First-principles data

crystal; symmetry; system; theory; remark; result
uncovered amorphous HfO2 surface; -; etch step SOCl2(g) → Cl (on 1 Hf) + SOCl (on 1 Hf and 1 O), with the surface's O-Hf formed, and Hf-O parted (SOCl2 breaking its S-Cl bond), lateral cell area of 1.19 nm²; rev-vdW-DF2//r2SCAN+rVV10; "not checked against measurements; one patch of a glass that a learned potential made"; "adsorption energy before reaction (negative if bound) -1.23 eV; reaction energy (from the separated reactants to the product) -2.35 eV"
2H-MoS2; -; H interstitial (H_i), total magnetic moment 1 μB for q = 0 and 0 μB for q = -1; DD-r2SCAN; such barriers missed their lab check, and real ones can be far lower; Marcus capture barrier (electron capture at charge 0) 0.06 eV
a-In-Ga-O (cation ratio In:Ga = 1:2); -; "O atom (bonded to 3 Ga; 2.75 Å from the defect) at an O vacancy holding one H (charge -1; as H on metal; the missing O was bonded to 2 In and 1 Ga; nearest metals Ga at 1.6 Å, In at 2.4 Å, In at 2.5 Å, Ga at 3.2 Å and Ga at 3.4 Å)"; HSE06 on r2SCAN geometries; "such values missed their lab check; a learned potential made the glass; metals trap two of the electrons, and in HSE06 such forms are almost never as stable as charge +1; includes a lasting rearrangement of the glass"; quadrupole coupling C_Q of ¹⁷O 5.86 MHz
α-AlF3(01-12) with one extra AlF3 formula unit; -; reaction Al* + 3 F* + Hacnac(g) → AlF2(acnac)(g) + HF(g) (acnac = 4-iminopent-2-en-2-olate) at the added Al atom (originally bonded to 5 F), lateral cell area of 1.92 nm²; r2SCAN+rVV10; this method missed its lab check on which materials etch; overall reaction energy per atom removed 2.43 eV
(101)-oriented alpha-cristobalite SiO2 with 4.9 Q3 Si-OH surface sites per nm²; -; band of the symmetric C-H stretch of CH3 bonded to Si (3 modes per cell) at the reacting site before the step O-SiMe3* + HfCl4 → O-HfCl3* + SiMe3Cl (earlier: SiMe3(NMe2) binds at O-H and loses NMe2 as HNMe2), lateral cell size 1.6 nm²; r2SCAN+rVV10; -; "mean length of the stretching bonds 1.095 Å; Cartesian force constant between the bond's two atoms (along the bond) 30.0 eV/Å²"
otherwise adsorbate-free GaP(110); -; "reaction AsH3(g) + CH3* → AsH2* + CH4(g) (exchange with a surface group; the molecule's H atom bonds to the surface group's C atom, and the rest of the molecule stays on the surface) at a surface Ga atom, an adjacent P capped with H, A_cell = 1.25 nm²"; rev-vdW-DF2//r2SCAN+rVV10; not checked against measurements; "adsorption energy before reaction (negative if bound) -0.67 eV; reaction energy (from the separated reactants to the separated products) -0.87 eV; reaction energy (from the separated reactants to the adsorbed products, before desorption) -1.06 eV; desorption energy of the gaseous product 0.20 eV"
amorphous multicomponent oxide with In, Ga and Zn cations in a mole ratio of 2:3:1; -; "O atom (bonded to 1 Ga and 2 Zn; 2.91 Å from the defect) at interstitial H (charge -1; as H on metal; nearest metals In at 1.7 Å, Zn at 2.7 Å, Zn at 2.9 Å, Ga at 3.3 Å and Ga at 3.8 Å)"; DFT (r2SCAN); "such values missed their lab check; a learned potential made the glass; usually not the lowest form at this charge; includes a lasting rearrangement of the glass"; "quadrupole coupling C_Q of ¹⁷O 3.69 MHz; field-gradient asymmetry η 0.67"
hydrolysis of the Ge-H bond of GeH2(GeH3)-H (a cluster model of germanium) by water assisted by H3PO4 in aqueous solution; -; 1 M etchant, +3 explicit H2O, direct reaction, no adduct formed; LC-ωPBE-D3(BJ)/SMD//B3LYP-D4; this method missed its lab check; "Gibbs energy of the reactant complex relative to the separated reactants (25 °C) 29.1 kJ/mol; Gibbs energy of the transition state relative to the separated reactants (Ge-O forms, Ge-H breaks and 2 H transfers, 25 °C) 155.0 kJ/mol; Gibbs energy of the product complex relative to the separated reactants (25 °C) 32.7 kJ/mol"
NH3(ads) → NH2(ads) + H(ads) on MeCp-covered Rh(211) (1.7 MeCp/nm²); -; simulation cell of 1.78 nm² in the surface plane; r2SCAN+rVV10//rev-vdW-DF2; "not checked against measurements; the layer has a lower arrangement that the search missed; the slab's lower magnetic state isn't used"; reaction energy (each species adsorbed separately) -0.64 eV
a-La2Si2O7; -; reaction La-O + HCl → La-Cl + H-O of one molecule with one La-O bond, site: one bond selected for low TS energy, length: 2.43 Å, attacked La neighbours: 9 O, leaving O neighbours: 1 Si + 2 La, angles to the bond at O: 103°, 110°; PBE0-D3(BJ) on r2SCAN+rVV10 geometries; a learned potential made the glass; theoretical gap of the cell at Γ (before the molecule comes) 6.68 eV
RuF5 + SiH(CH3)3 → RuHF4 + SiF(CH3)3 (gas-phase ligand exchange); -; -; transition-state theory with Eckart tunneling on PW6B95-D3(BJ)//ωB97X-D3(BJ); "not checked against measurements; in ωB97M-V at 300 °C it's limited by collisions, so only an upper bound; overstated, as the saddle lies below the reactants"; "log10 of the rate constant in cm³ molecule⁻¹ s⁻¹ (100 °C, high-pressure limit) -9.5; log10 of the rate constant in cm³ molecule⁻¹ s⁻¹ (200 °C, high-pressure limit) -9.5; log10 of the rate constant in cm³ molecule⁻¹ s⁻¹ (300 °C, high-pressure limit) -9.4; log10 of the rate constant in cm³ molecule⁻¹ s⁻¹ (400 °C, high-pressure limit) -9.4"
an extra O atom in amorphous W4N; -; mean over cells, no tunneling; r2SCAN + harmonic transition-state theory; "not checked against measurements; a site's energy may be too low, if the glass itself settled; a most stable site has a host atom moved to another place, and a lower one may have been missed; the glass itself settled at a site, which makes this unsure; a cell of the glass isn't fully settled; the settled glass's own saddles weren't calculated, which makes the barrier unsure; the search's rougher settings may have chosen the wrong site or path; for H in metallic glasses such barriers are mostly above the measured ones; a learned potential made the glass; may be off by several orders of magnitude"; "log10 of the diffusivity in m²/s (25 °C) -44.9; log10 of the diffusivity in m²/s (100 °C) -37.2; log10 of the diffusivity in m²/s (400 °C) -23.6"
Br-adsorbed Mo(100) (θ = 5.1 Br/nm², initially adsorbate-free surface); -; lateral cell area of 0.79 nm²; rev-vdW-DF2//r2SCAN+rVV10; "r2SCAN+rVV10 missed its lab check on level shifts; r2SCAN+rVV10's magnetism here may be an artefact"; "work function 4.68 eV; change in work function from the unmodified surface 0.32 eV"
the reaction HI* → H* + I* on Si-terminated NiSi2(111) precovered with 6.9 I per nm²; -; 1.15 nm² cell; r2SCAN+rVV10//rev-vdW-DF2; "the same calculation in rev-vdW-DF2 missed its lab check on clean surfaces' barriers; an adsorbed state may be short-lived"; activation barrier from the adsorbed reactant 0.52 eV
gadolinium-doped GaN, hexagonal BN-like polymorph with planarity enforced, 33.3% cation-site doping; -; wz (0001) in-plane lattice, ε_∥ = +1%, 1 SQS, Ga32Gd16N48; DFT (PBEsol); not checked against measurements; "lattice constant a 3.439 Å; lattice constant c 5.161 Å"
ScAl; Pm-3m; Na migration by the vacancy mechanism, on Al's site, paired with a vacancy of Al; RPBE on r2SCAN geometries; not checked against measurements; solute-vacancy binding energy (positive if they attract) -0.02 eV
interstitial H atom near the interface of a HfO2 layer on Si(001); -; 0.1 Å into the amorphous HfO2 from interface 2, the lower (001) face of Si against HfO2, bonded to 1 O at charge +1, bonded to 1 H at charge -1, Fermi level at the VBM of Si, against H2 molecules; DFT (r2SCAN); "one site in one model; its rebonding leaves an atom further out short of a bond; not checked against measurements"; formation energy (charge 0) 0.69 eV
ZrO2:(Mg,Mo) in the polar Pca2₁ phase, on 3.12% and 3.12% of cation sites respectively; -; zero stress, one Zr30MgMoO64 SQS supercell, coherent switching path through the t-phase; HSE06 on r2SCAN+rVV10 geometries; not checked against measurements; switching barrier 23.3 meV per formula unit
low-density non-crystalline InGaZnO4 (mass density 5.53 g/cm³); -; "Zn atom (neighbours O at 1.87, 1.94, 2.09 and 2.10 Å; nearest metal Zn at 2.85 Å; 2.52 Å from the defect) at interstitial H (charge +1; as a hydroxyl; nearest metals Ga at 2.3 Å, Zn at 2.4 Å, Zn at 2.5 Å, Zn at 2.5 Å and Ga at 2.9 Å)"; HSE06 ΔSCF on r2SCAN geometries; "not checked against measurements; a learned potential made the glass; without the cell's charged background, about 0.2 eV higher per unit of positive charge"; core-level Zn 2p binding-energy shift (relative to its element's mean in the defect-free film) 0.44 eV
α-quartz GeO2; -; Al-H pair (Al_Ge–H_i), charge 0, C1 symmetry, local vibrational mode: the 4th highest of 6, in a phonon gap; DFT (r2SCAN); its lab check passed, but had no case like this; isotope shift of the harmonic wavenumber (¹⁸O in place of ¹⁶O at an O 0.98 Å from the defect's H) -22.6 cm-1
parallel-plate capacitor of wurtzite-type Al0.67Sc0.33N(0001) with both Mo(110) plates grounded; -; 8 cation planes thick, ordered alloy with zigzag chains of the rarer cation, bcc Mo strained to fit the film, abrupt single-domain model, with 1/3 N removed for each outermost cation at its top interface, polarized toward the top interface; TASK on r2SCAN+rVV10 geometries; not checked against measurements; out-of-plane electric field in the film (negative if it opposes the polarization) -0.4 MV/cm
reaction CH3* → CH2* + H* on Al-terminated Al3Ta(110) precovered with 8.6 CH3 per nm²; -; simulation cell of 1.4 nm² in the surface plane; harmonic transition-state theory on RPBE//rev-vdW-DF2; "the layer has a lower arrangement that the search missed; the layer rearranges into a higher form than its reference, and a lower one may exist; a lower path, on which other bonds change too, may exist; the barrier may be too low, as DFT didn't follow the whole path"; "log10 of the forward rate constant in s⁻¹ (200 °C) 4.6; log10 of the forward rate constant in s⁻¹ (300 °C) 6.0; log10 of the forward rate constant in s⁻¹ (400 °C) 7.0"
OsAl; Pm-3m; Ar trapped at a vacancy of Os; r2SCAN+rVV10 on rescaled r2SCAN geometries; "not checked against measurements; the small cell strains the interstitial, raising its energy"; "log10 of the vacancies per host atom needed to trap half of the Ar (100 °C) -89.9; log10 of the vacancies per host atom needed to trap half of the Ar (400 °C) -49.8; log10 of the vacancies per host atom needed to trap half of the Ar (800 °C) -31.2"
a-In-Ga-O (cation ratio In:Ga = 1:5); -; "Ga atom (bonded to 4 O; 3.48 Å from the defect) at an O vacancy holding one H (charge +1; as H on metal; the missing O was bonded to 1 In and 2 Ga; nearest metals Ga at 1.6 Å, Ga at 2.0 Å, In at 2.5 Å, Ga at 3.3 Å and Ga at 3.6 Å)"; DFT (r2SCAN); "not checked against measurements; a learned potential made the glass; without the cell's charged background, about 0.2 eV higher per unit of positive charge; with the core hole its sign may differ"; "initial-state Ga 1s binding-energy shift (relative to its element's mean in the defect-free film) -0.03 eV; initial-state Ga 1s binding-energy shift (relative to the same atom without the defect) 0.10 eV"
protolytic elimination of CH4 from Ta(CH3)3Cl2 + CH3OH to form Ta(CH3O)(CH3)2Cl2 in the gas phase; -; -; ωB97M-V//ωB97X-D3(BJ); this method missed its lab check on activation energies; activation enthalpy at 298 K (from separated reactants, singlet path) 26.6 kJ/mol
Ni3Si; Pm-3m; interstitial Pd; PBEsol on r2SCAN geometries; "not checked against measurements; it pushes an atom of Ni off its site"; solution energy (against bulk Pd) 3.81 eV
a-ZnSnO3; -; reaction Zn-O + HF → Zn-F + H-O of one molecule with one Zn-O bond, at one 2 Å bond picked for a low transition state and for a low product, with the attacked Zn bonded to 4 O, and the leaving O to 1 Zn and 2 Sn at angles of 102° and 117° to the bond, in the product; r2SCAN+rVV10; "a learned potential made the glass; other bonds change too; the molecule falls apart with no barrier; the attacked bond doesn't fully break"; "distance from the attacked Zn to the leaving O 2.03 Å; distance from the attacked Zn to the molecule's F 2.21 Å; distance from the molecule's F to the transferred H 2.27 Å; distance from the leaving O to the transferred H 0.98 Å"
beta-Ga2O3; C2/m; Ba on Ga's site, tetrahedral Ga site, charge -1, no free-carrier scattering, 1e20 defects/cm³; r2SCAN + T-matrix and Boltzmann transport; "this method missed its lab check on dopants that give free carriers; the longest shear waves are probably too slow"; mean phonon-defect scattering rate from the mass change alone (1 THz) 0.083 ns⁻¹
O-vacancy defect in a-In-Ga-Zn-O of metal composition In:Ga:Zn = 2:1:1 (atomic); -; -; hybrid DFT (HSE06); "a learned potential made the glass; not checked against measurements; the RPA puts such levels lower in energy; some of its traps are shallow in r2SCAN, and may ionise in a larger cell"; standard deviation over sites of the transition level (+2/0, after any downhill hop at each charge) 0.29 eV
the reaction SiH2I2* → SiHI2* + H* on Ru/Si-terminated CsCl-type RuSi(110) precovered with 7.2 Cl per nm²; -; 0.97 nm² cell; optB88-vdW//rev-vdW-DF2; "the same calculation in rev-vdW-DF2 missed its lab check on clean surfaces' barriers; the layer rearranges into a higher form than its reference, and a lower one may exist; the surface itself rearranges"; reverse activation barrier from the separately adsorbed products 0.93 eV
unfunctionalized RuO2(110); -; ordered monolayer of the phosphonic acid C12H27O3P (R-PO(OH)2 → RPO3H* + H*, R = dodecyl, H* on a surface anion), 1-molecule cell, 2.55 molecules/nm²; rev-vdW-DF2; "r2SCAN+rVV10's magnetism here may be an artefact; without spin, though the layer may be magnetic"; "number of gauche bonds in the tails 0 per cell; mean number of bonds to the surface 2 per molecule; mean bond length from the molecule's O to the surface's Ru 2.06 Å"
rhombohedral YOF; -; Fe on the Y site (Fe_Y); DD-RSH-CAM; -; "distance from the Fe atom to its nearest neighbour, O (charge -3) 1.98 Å; displacement of the Fe atom from the lattice site (charge -3) 0.92 Å"